Computed values

- Rb₂Pb₂PaS₆ (C2/m, #12): r2SCAN+rVV10 Fermi-level DOS including spin-orbit effects 0.48 per eV per atom
- C15 ThMg₂: r2SCAN Fermi-level DOS including spin-orbit effects 0.82 per eV per atom